Computed values

At the r2SCAN+rVV10 level, MgTiO (P3m1) shows a theoretical density of 3.96 g/cc, an E_coh of 5.10 eV atom⁻¹ and a Fermi-level density of states of 0.193 per eV per atom.

According to r2SCAN, Cu2ZnAl2Te5 (C2) has a theoretical density of 5.31 g/cc, a signed distance to the hull of all other phases (positive above) of 10 meV atom⁻¹ and an E_coh of 3.22 eV atom⁻¹.

According to r2SCAN, rhombohedral MgZnPt2O6 (R3, no. 146) has a theoretical density of 8.84 g/cc, a signed distance to the hull of all other phases (positive above) of 46 meV atom⁻¹ and an E_coh of 4.45 eV atom⁻¹.

At the PBE level, hexagonal Zr3GeB4 (P-6m2, no. 187) shows a theoretical density of 6.41 g/cc, a signed distance to the hull of all other phases (positive above) of 52 meV atom⁻¹, an E_coh of 6.83 eV atom⁻¹ and a Fermi-level density of states of 0.22 per eV per atom.

According to PBE, ZrNbCH (P-3m1) has a theoretical density of 6.81 g/cc, a signed distance to the hull of all other phases (positive above) of 32 meV atom⁻¹, an E_coh of 6.49 eV atom⁻¹ and a Fermi-level density of states of 0.22 per eV per atom.

According to r2SCAN+U, orthorhombic vanadium(III) oxide chloride (VOCl) (Pmmn, no. 59) has a theoretical density of 3.31 g/cc and a signed distance to the hull of all other phases (positive above) of -33 meV atom⁻¹. Measurements on VOCl (Pmmn) find a density of 3.44 g/cm³ (FeOCl type, 293 K, pycnometry).

At the PBE level, PrRu4Si2 (Cmmm) (no spin) shows a theoretical density of 7.39 g/cc and a Fermi-level density of states of 1.30 per eV per atom.

According to PBE, Nb2MoRh (P42/mmc) has a theoretical density of 9.63 g/cc, a signed distance to the hull of all other phases (positive above) of 76 meV atom⁻¹, an E_coh of 6.68 eV atom⁻¹ and a Fermi-level density of states of 1.31 per eV per atom.

At the PBE level, Gd2CS (P63/mmc) shows a theoretical density of 7.45 g/cc, a signed distance to the hull of all other phases (positive above) of 36 meV atom⁻¹, an E_coh of 5.77 eV atom⁻¹ and a Fermi-level density of states of 0.05 per eV per atom.

According to r2SCAN, orthorhombic YbNiSi2 (Cmcm, no. 63) has a theoretical density of 7.48 g/cc, a signed distance to the hull of all other phases (positive above) of -31 meV atom⁻¹, an E_coh of 4.77 eV atom⁻¹ and a Fermi-level density of states of 0.59 per eV per atom.

At the r2SCAN level, tetragonal Zr3CoZn2 (P4/mmm, no. 123) (treated as non-magnetic) shows a theoretical density of 7.34 g/cc, an E_coh of 4.36 eV atom⁻¹ and a Fermi-level density of states of 0.48 per eV per atom.

At the PBE level, cubic Ba2AuAs (Fm-3m, no. 225) shows a theoretical density of 7.05 g/cc and an E_coh of 3.42 eV atom⁻¹.

According to r2SCAN, orthorhombic MoRuP has a theoretical density of 9.36 g/cc, an E_coh of 5.67 eV atom⁻¹ and a Fermi-level density of states of 0.41 per eV per atom.

At the PBE level, trigonal MgAl2CS2 (P-3m1, no. 164) shows a theoretical density of 2.68 g/cc, a signed distance to the hull of all other phases (positive above) of 272 meV atom⁻¹ and an E_coh of 4.28 eV atom⁻¹.

At the r2SCAN level, K2InBrF4 (P4/mmm) shows a theoretical density of 4.11 g/cc, a signed distance to the hull of all other phases (positive above) of 61 meV atom⁻¹ and an E_coh of 3.76 eV atom⁻¹.

At the PBE level, orthorhombic Ce2B3C2 (Cmmm, no. 65) shows a theoretical density of 6.25 g/cc, a signed distance to the hull of all other phases (positive above) of 16 meV atom⁻¹, an E_coh of 6.64 eV atom⁻¹ and a Fermi-level density of states of 0.96 per eV per atom.

According to PBE, monoclinic CaMnO2(OH)2 (C2/c, no. 15) has a theoretical density of 3.16 g/cc, a signed distance to the hull of all other phases (positive above) of 59 meV atom⁻¹ and an E_coh of 4.65 eV atom⁻¹.

According to r2SCAN+U, monoclinic CoMn2F6 (P2/m, no. 10) has a theoretical density of 4.15 g/cc and a signed distance to the hull of all other phases (positive above) of 32 meV atom⁻¹.

At the r2SCAN level, hexagonal CoReO4Br (P63mc, no. 186) shows a theoretical density of 4.35 g/cc, a signed distance to the hull of all other phases (positive above) of 40 meV atom⁻¹ and an E_coh of 4.98 eV atom⁻¹.

At the r2SCAN level, tetragonal Cu2ScInS4 (I-42m, no. 121) shows a theoretical density of 4.10 g/cc, a signed distance to the hull of all other phases (positive above) of 83 meV atom⁻¹ and an E_coh of 4.24 eV atom⁻¹.

At the PBE level, monoclinic Ge5B2O13 (C2, no. 5) shows a theoretical density of 1.70 g/cc, a signed distance to the hull of all other phases (positive above) of 34 meV atom⁻¹ and an E_coh of 5.34 eV atom⁻¹.

According to r2SCAN, PdAu (I41/amd) has a theoretical density of 15.57 g/cc, an E_coh of 3.87 eV atom⁻¹ and a Fermi-level density of states of 0.34 per eV per atom.

At the r2SCAN+U+rVV10 level, tetragonal CsBaCrF5 (I4/mmm, no. 139) shows a theoretical density of 4.85 g/cc.

According to r2SCAN, hexagonal Li2NiN (P6/mmm, no. 191) has a theoretical density of 3.36 g/cc, a signed distance to the hull of all other phases (positive above) of -3 meV atom⁻¹, an E_coh of 3.54 eV atom⁻¹ and a Fermi-level density of states of 0.07 per eV per atom.

At the r2SCAN level, Li7Cr3O10 (Fddd) shows a theoretical density of 3.66 g/cc and an E_coh of 4.70 eV atom⁻¹.

According to r2SCAN, cubic NaSrFe2O6 (Fm-3m, no. 225) has a theoretical density of 4.98 g/cc, an E_coh of 4.74 eV atom⁻¹ and a Fermi-level density of states of 0.27 per eV per atom.

At the r2SCAN+rVV10 level, MgAl2Te2Br2 (P3m1) shows a theoretical density of 3.95 g/cc, a signed distance to the hull of all other phases (positive above) of 17 meV atom⁻¹ and an E_coh of 3.44 eV atom⁻¹.

At the r2SCAN level, hexagonal Ba5PtAs3 (P63/mcm, no. 193) shows a theoretical density of 5.78 g/cc, a signed distance to the hull of all other phases (positive above) of 118 meV atom⁻¹, an E_coh of 3.86 eV atom⁻¹ and a Fermi-level density of states of 0.61 per eV per atom.

According to r2SCAN, monoclinic BeB2O4 (Cc, no. 9) has a theoretical density of 3.15 g/cc and an E_coh of 6.62 eV atom⁻¹.

At the r2SCAN level, TeO2 (Pca21) shows a theoretical density of 5.64 g/cc, a signed distance to the hull of all other phases (positive above) of 15 meV atom⁻¹ and an E_coh of 3.69 eV atom⁻¹. In experiments on TeO2 (P41212), the cohesive energy is 241.8 kcal/mol. In experiments on TeO2 (α (paratellurite), P41212), the density is 6 g/cm³ (single crystal).

At the r2SCAN level, rhombohedral nickel trifluoride (R-3c, no. 167) shows a theoretical density of 4.51 g/cc, a signed distance to the hull of all other phases (positive above) of 10 meV atom⁻¹, an E_coh of 3.76 eV atom⁻¹ and a Fermi-level density of states of 0.15 per eV per atom.

According to r2SCAN, tetragonal LaMnSi3 (I4mm, no. 107) has a theoretical density of 5.12 g/cc, a signed distance to the hull of all other phases (positive above) of 145 meV atom⁻¹, an E_coh of 4.64 eV atom⁻¹ and a Fermi-level density of states of 0.56 per eV per atom.